1. bare monoclinic HfO2(001), surface Hf atom (bonded to 5 O, and to N of the adsorbate; 0.8 Å below the adsorbate-free surface's top heavy atom) beside intact adsorbed NH3, coverage 0.95 per nm²: HSE06 ΔSCF on r2SCAN+rVV10 geometries (remark: its lab check passed, but had no case like this; the surface is metastable, as it has a lower form; less sure for a transition metal in a compound) core-level Hf 4f7/2 binding-energy shift (relative to the substrate's own line) 0.02 eV
2. gaseous Mg(OH)(OtBu), name: (tert-butoxo)(hydroxo)magnesium: G0W0@ωB97X-D3(BJ)//ωB97X-D3(BJ) (remark: not checked against measurements) binding energy of occupied level 14 (counted from the highest, with levels of like energy grouped) 29.4 eV
3. transition state of H penetration into the ferromagnetic Ni(100) surface, 1.8 H atoms/nm², between its most stable site on the surface and that up to 2.15 Å deep: rev-vdW-DF2 height of H above the clean surface's top atoms -1.03 Å, distance from H to the nearest Ni 1.54 Å, Bader charge of H -0.16 e, change in the slab's magnetic moment -0.8 μB
4. 4H-SiC in P63mc, Ir on Si's site, 4H polytype, charge -1, spin 1, on the hexagonal site of Si, about Cs symmetry, nucleus: Si with 4 C at 1.85 to 1.90 Å, 3.08 Å from the atom with the most spin, mean of 2 alike: HSE06 (remark: the ground state is unsure; the isotropic part lacks core polarization) principal ²⁹Si hyperfine value (smallest in size) -9.85 MHz, principal ²⁹Si hyperfine value (middle in size) -10.3 MHz, principal ²⁹Si hyperfine value (largest in size) -11.5 MHz
5. wurtzite CaO with 4 Zn for Ca in 16 formula units, one quasi-random cell, stress-free, space group P1: r2SCAN+rVV10 (remark: not checked against measurements; the wurtzite cell's phonons weren't tested) mean bond length of Ca 2.287 Å, effective coordination number of Ca 4.8, mean bond length of Zn 2.051 Å, effective coordination number of Zn 3.9
6. gallium arsenide in F4̄3m, No. 216, O in an interstitial site at the Ga core of the sessile vacancy-type Frank partial, Burgers vector 1/3⟨111⟩, line along ⟨110⟩, fault plane (111), lowest core structure found, one defect per 16.0 Å of line: r2SCAN distance from O to its nearest atom (at the core, charge 0) 1.83 Å, Löwdin charge of O (at the core, charge 0) -0.70 e, distance of its best site from the core's centre (charge 0) 1.7 Å, excess Voronoi volume of its best site in the clean core (charge 0) 3.1 %
7. isolated slab with 6 metal-atom layers built from bulk P42/nmc ZrO₂ in the (101) orientation, indexed on a 3.6 × 3.6 × 5.2 Å cell, bare, doped with 1 La for Zr and 1 F for O per 45 Å² cell, dopants in the middle layers: r2SCAN+rVV10 (remark: not checked against measurements) shortest distance from La to F 3.74 Å, mean change in the bond vectors far from the dopants 0.12 Å
8. NbSi2 in P6222, C40 structure, in tension along [2-1-10], other stresses relaxed: r2SCAN volume change (at 1% tensile strain) 0.7 %, volume change (at 2.5% tensile strain) 1.8 %, volume change (at 5% tensile strain) 3.6 %, volume change (at 7.5% tensile strain) 5.4 %, volume change (at 10% tensile strain) 7.3 %, volume change (at 12.5% tensile strain) 9.1 %
9. monoclinic ZrO2 in P21/c, Al on Zr's site next to Ge on Zr's site, charge 0, spin 1/2, about C1 symmetry, nucleus: O with 1 Al at 1.96 Å and 2 Zr at 2.02 to 2.04 Å, 2.5 Å from the atom with the most spin: r2SCAN on HSE06 geometries (remark: a lower, rearranged state exists) quadrupole coupling eQVzz/h of ¹⁷O -0.64 MHz, net spin on the atom (in its Voronoi cell) 0.053 electrons
10. hydroxylated α-Al2O3(0001), with 15.3 bridging OH per nm², C atom (in C10H14IrO4; bonded to O and 2 C; C-O 1.25 Å, C-C 1.42 to 1.52 Å; one of 2 alike) of the adsorbed product of the step O-H* + Ir(acac)3 → O-Ir(acac)2* + Hacac, coverage 0.73 per nm²: PBEsol ΔSCF on r2SCAN+rVV10 geometries (remark: not checked against measurements; the product may have lower forms) core-level C 1s binding-energy shift (relative to C bonded to O and 2 C in gaseous Ir(acac)3) -1.41 eV
11. alpha-quartz SiO2 in P3221, Sn on Si's site next to Zr on Si's site, charge +1, spin 1/2, about C1 symmetry, nucleus: Zr with 6 O at 1.89 to 2.74 Å, part of the defect, 2.33 Å from the atom with the most spin: PBEsol on HSE06 geometries (remark: the isotropic part is numerically unsure by about 3 MHz; the isotropic part lacks core polarization) isotropic ⁹¹Zr hyperfine coupling a 13.3 MHz
12. initially bare Si(111), with adatoms and rest atoms (2×2), after adsorbing 1.3 Br per nm², reaction 1/2 Br2(g) → Br(surface), 1.53 nm² cell: HSE06//r2SCAN+rVV10 (remark: r2SCAN+rVV10 missed its lab check on metals) mean reaction energy (from zero up to this coverage) -2.27 eV
13. Ti occupying Al sites at the coincidence-lattice interface of Al₃Sc(111) against N-terminated TiN(111), one solute atom per 0.87 nm², matched at 1:4 surface cells, rotated by 0°, TiN strained by -3.4% and -3.4%: PBEsol (remark: the same calculation in r2SCAN missed its lab check; an idealized interface, with no sites tried inside the TiN; the conductor would break within itself first) Rice-Wang change in the work of separation per solute atom (negative if embrittling) (solute on the TiN fracture surface) -2.64 eV
14. amorphous In-Ga-Zn oxide (In:Ga:Zn = 2:1:1), In atom (bonded to 6 O; 2.03 Å from the defect) at an O vacancy (charge +2; the missing O was bonded to 2 In and 1 Ga; nearest metals In at 2.0 Å, In at 2.3 Å, Ga at 2.5 Å, In at 3.1 Å and In at 3.4 Å): HSE06 on r2SCAN geometries (remark: such values missed their lab check, which had only other elements; a learned potential made the glass; includes a lasting rearrangement of the glass) quadrupole coupling C_Q of ¹¹⁵In 304 MHz
15. polar o-ZrO₂ co-doped on the cation sublattice with Ge (6.25%) and Ti (6.25%), stress-free, one quasi-random Zr28Ge2Ti2O64 cell: HSE06 (remark: not checked against measurements; the polar phase is strongly distorted) lattice constant a 5.339 Å, lattice constant b 5.013 Å, lattice constant c 5.067 Å
16. reaction of [Co(CH₂N₅)(H₂O)₅]²⁺ with CH₂N₅⁻ in water to give [Co(CH₂N₅)(CH₃N₅)(OH)(H₂O)₃]⁺ and H₂O, ligand, in any protonation state: 5-aminotetrazolate: PBE0-D3(BJ)/SMD//B3LYP-D4 with 12 explicit outer waters (remark: the same calculation in ωB97M-V/SMD missed its lab check; the method's mean absolute error on like measurements is 3.3 log units; a ligand is largely a radical, so the oxidation state is only formal) log10 of the binding constant at 25 °C 1.0